## Y2ZrAl6 (space group P6/mmm)
DFT-r2SCAN results
volume: 19.8 Å³/atom